Crystal & System & Functional & Length of the Si–N bond to the leaving group [Å] & abs(ν$_{imag}$) [cm-1] \\
\hline
fourth transition state in the aqueous cleavage of the Si-N bond of Si(OH)F2-NHSiH3 (a cluster model of silicon nitride) by HF2⁻ with NH4⁺ & 3 further explicit waters, etchant at 1 mol/L, its parts already together, associative path; at this point: Si-N breaks and H transfer & B3LYP-D4/C-PCM & 2.908 & 82 \\
third activated complex formed as the OH⁻ ion breaks the Si–N bond of Si(NH$_2$)$_3$-NH$_2$ (a cluster mimicking silicon nitride) in aqueous solution & 1 further explicit water, etchant at 1 mol/L, associative path; at this point: Si-N breaks & B3LYP-D4/C-PCM & 2.724 & 109 \\